First-principles data

formula & system & functional & remark & quadrupole coupling C_Q of ¹⁷O [MHz] \\
\hline
amorphous-phase InGaZnO$_{4}$ & O atom (bonded to 1 In, 1 Ga and 1 Zn; 3.06 Å from the defect) at interstitial H (charge +1; as a hydroxyl; nearest metals Zn at 2.3 Å, Zn at 2.3 Å, Zn at 2.6 Å, Zn at 2.6 Å and In at 2.8 Å) & LAK on r2SCAN geometries & such values missed their lab check; a learned potential made the glass & 3.46 \\